1. ZrO2 (polar orthorhombic Pca2₁) doped with B on 12.5% of the cation sublattice and charge-balanced by vacancies on 3.12% of O sites, stress-free, one quasi-random Zr28B4O62 cell, uniform polarization reversal through the tetragonal structure: HSE06 on r2SCAN+rVV10 geometries (remark: not checked against measurements; the polar phase is strongly distorted; the band's highest image may be no saddle; the tetragonal structure is distorted) ferroelectric switching barrier 67.6 meV per formula unit
2. P substituting for Al at the RuAl(110)/Ti-terminated TiN(111) coincidence interface, one solute atom per 1.64 nm², matched at 13:21 surface cells, rotated by 11.3°, TiN strained by 1.7% and -1.2%: r2SCAN (remark: not checked against measurements; an idealized interface, with no sites tried inside the TiN; the conductor would break within itself first) free-surface segregation energy (substitutional, bulk RuAl reference, solute on the RuAl fracture face, negative = binding) -0.66 eV
3. monoclinic HfO2 (space group No. 14), baddeleyite structure, axes a < b < c, β = 100°, in compression along [001], other stresses relaxed: r2SCAN strain energy at 0.8% compressive strain 0.5 meV atom⁻¹, strain energy at 2% compressive strain 2.9 meV atom⁻¹, strain energy at 4% compressive strain 11.3 meV atom⁻¹, strain energy at 6% compressive strain 25.2 meV atom⁻¹, strain energy at 8% compressive strain 44.5 meV atom⁻¹, strain energy at 10% compressive strain 68.9 meV atom⁻¹
4. Ru(0001) (clean surface), reaction Ru(tmm)(CO)3 → Ru(tmm)(CO)2* + CO* (Ru(tmm)(CO)3 = tricarbonyl(trimethylenemethane)ruthenium) at a full inhibitor layer of hexanethiol (bound by HexSH → C6H13S* + ½ H2; 5.7 per nm²), less one molecule per cell,, 1.57 nm² cell: r2SCAN+rVV10 (remark: the inhibitors move aside, over an unknown barrier) shorter of the two reacting Ru-C distances at the TS 1.90 Å, longer forming-or-breaking Ru-C distance at the TS 2.70 Å, interatomic distance of the reacting Ru–Ru pair in the TS geometry 2.94 Å